Calculations on MoAs2 (Pa-3, cubic) with MS0 yield a net moment of 0.72 μB per atom.

With PET-OMAD-S (machine-learned potential), we obtain for HfSiC2 (Cm, monoclinic) a lowest optical phonon at the zone centre (negative if imaginary) of 73.52 cm⁻¹.

Calculations on La5YAu4Zn2 (I4mm) with vdW-DF-C09 yield a density of states within about 0.4 eV of the Fermi level of 0.907 states/eV per atom.

With BEEF-vdW, we obtain for Ti2HgI2Br2 (C2/m) (remark: doubtful: it relaxed to a cell whose proportions differ from the given one's by over 8%) a volume of 34.7 Å³ per atom.